DFT results

[r2SCAN+rVV10] a shorted capacitor of polar (Pca21) Hf0.5Zr0.5O2 (001) between C-ended TaC(111) electrodes, 8 cation planes thick, ordered alloy, rock-salt TaC strained to fit the film, single domain, polarization counted from cubic fluorite, at the interface that the polarization points away from (remark: not checked against measurements; an electrode reconstructed; an interface reacted): density of atomic contacts across the interface between film-side Hf and electrode-side Ta = 10.1 per nm², shortest contact distance between film Hf and electrode Ta atoms = 3.39 Å, average Hf(film)–Ta(electrode) bond length = 3.81 Å, density of atomic contacts across the interface between film-side Zr and electrode-side Ta = 11.4 per nm², shortest contact distance between film Zr and electrode Ta atoms = 3.57 Å, average Zr(film)–Ta(electrode) bond length = 3.77 Å